Computed values

- interstitial O near the interface of amorphous Al2O3 on amorphous SiO2, 3.4 Å into the amorphous Al2O3 from interface 1, bonded to 1 O + 1 Si at charge +1, bonded to 2 Si at charge -2: DFT-HSE06 (remark: one site in one model; shallow levels aren't counted; includes a wider rearrangement of the stack; the defect moves or rebonds away from this site; its depth differs with its charge) lowest-formation-energy charge state with the Fermi level at the valence band edge of amorphous Al2O3 1 e, defect charge state with the Fermi level at the conduction band edge of amorphous Al2O3 -2 e